| Formula | System | Functional | Remark | Transition level above valence band of Si0.75Ge0.25 (+2/0) [eV] | Transition level above valence band of Si0.75Ge0.25 (+1/0) [eV] |
|---|---|---|---|---|---|
| O vacancy with added H and F near the interface of SiO2 on Si0.75Ge0.25(001) strained to Si | 0.3 Å from interface 1 on the Si0.75Ge0.25 side | HISS | one site in one model; one charge is only metastable; the same calculation in HSE06 missed its lab check | -0.56 | -1.77 |